DFT results

DD-RSH-CAM gives F on Se's site in Ag2CdSiTe2Se2 [C2] a (0/+1) level relative to the valence band maximum of 1.58 eV and a (0/+1) level's depth below the conduction band minimum of 0.01 eV.
r2SCAN+rVV10 with HSE06 band edges gives the H vacancy in triclinic C13H8AgF3N2O3S2 [P-1, no. 2] (on the 2i (0.47, 0.64, 0.51) site) a (0/+1) level relative to the valence band maximum of 0.52 eV, a (0/+1) level's depth below the conduction band minimum of 2.90 eV, a (-1/0) level relative to the valence band maximum of 2.34 eV and a (-1/0) level's depth below the conduction band minimum of 1.07 eV.
r2SCAN with HSE06 band edges gives Y on the La site in cubic La3YO6 (lanthanum yttrium oxide) [Ia-3, no. 206] (at the defect's most favorable μ limit) an energy of defect formation with the Fermi level at the gap centre of 0.14 eV.
r2SCAN with HSE06 band edges gives O at the P position in tetragonal Ga2SbP [I-42d, no. 122] a zero-phonon transition energy for hole capture by the q = 0 defect of 0.90 eV, an E_rel (h⁺ capture at q = 0) of 0.30 eV, an average phonon energy for hole capture in charge state 0 of 14 meV, a lower limit on the Huang–Rhys factor for hole capture by a center of charge 0 of 21.2, a classical nonradiative hole-trapping barrier (defect charge 0 before capture) of 0.30 eV and a PL peak position for radiative hole capture by the 0 charge state of 0.60 eV.
PBE0 predicts that W at the In position next to the Zn vacancy in monoclinic IGZO [P2/m, no. 10] (alloy with ordered site occupancy) has an E_bind (W_In⁺² + V_Zn⁻² ⇌ (W_In-V_Zn)⁰, energy released on pairing) of 1.67 eV.
HSE06 gives a random alloy of SrSi0.75Ge0.25O3 [C2/c] a theoretical SOC-corrected band gap of 5.93 eV, a theoretical lowest direct bandgap of 6.07 eV and a theoretical band gap bowing parameter of 1.09 eV.
r2SCAN gives a (100)-oriented surface of triclinic Ba2CaReO6 (barium calcium rhenium oxide) [P-1, no. 2] (top layer a half-occupied layer of Ca, then BaO2) a γ_surf of 1.1 J/m2.
HSE06 gives the S vacancy in kermesite (antimony oxysulfide) [P-1, no. 2] (on the 2i (0.49, 0.31, 0.2) site) (remark: further charges may be stable) a (0/+2) level relative to the valence band maximum of 1.16 eV and a (0/+2) level's depth below the conduction band minimum of 0.80 eV.